formula & case & theory & remark & lower bound on the base-10 logarithm of the uptake rate on Mo(110) relative to SiOCH at 550 °C & log10(uptake rate on Mo(110) / uptake rate on SiOCH) at 550 °C, upper limit \\
\hline
bare Mo(110) versus methylated amorphous SiO2 (a model of SiOCH), with 2.8 Si-CH3 and 1.4 OH per nm² & initial uptake of MoCl5 after the inhibitor pyridine (100 Pa; a layer with a one-molecule gap in each cell wherever it stays), precursor at 10 Pa & transition-state theory on optB88-vdW//r2SCAN+rVV10 (no better than guessing on published processes) & r2SCAN+rVV10 missed its lab check on sticking probabilities; first steps on ideal surfaces, not a film's selectivity; one patch of a glass that a learned potential made; the limits are for a further step that takes 1 s or no time; the slab may have a lower form; this approach missed its lab check on selectivity; uptake on Mo(110) may be too high & 0.6 & 3.2 \\